Calculated properties

## MgAgGe (space group No. 129)
PBE results
magnetic moment: 0.0 Bohr magnetons per atom